DFT results

* BaCaCdPAs (space group Cmc2₁, #36): HSE06 formation energy from the elements -1.08 eV per atom
* TaVMo intermetallic, (100)-cut slab, film thickness ~8 Å, plane indexed on the ordered lattice, Ti replacing the outermost V atoms: HSE06 E_vac − EF 3.70 eV